Crystal  Symmetry  System  Method  Distance between Zr and its closest neighboring atom at the core, charge +1 [Å]  q_Löwdin(Zr) at the dislocation core, defect charge q = +1 [e]  Local magnetic moment of Zr at the dislocation core, charge state +1 (Hirshfeld partitioning) [μ_B]  Distance r from the core center, most stable site, charge state +1 [Å]  Percentage excess in Voronoi volume, in the pristine core, at its preferred site in charge state +1 [%]
cubic Si (silicon)  Fd-3m, no. 227  interstitial Zr at the 30° Shockley partial, Burgers vector 1/6⟨112⟩, line along ⟨110⟩, glide plane (111), core structure: glide set, with its core atoms paired along the line, one defect per 15.4 Å of line  DFT-r2SCAN  2.58  0.40  0.37  0.9  4.4